Calculated properties

We ran r2SCAN meta-GGA on Sc_Al in hexagonal V₂AlC (space group P6₃/mmc) and found that its μ(Sc) is 0 μ_B, its trace of the relaxation volume tensor is 6.8 Å^3, its nearest Sc–V separation is 2.78 Å and its nearest Sc–Al separation is 2.90 Å.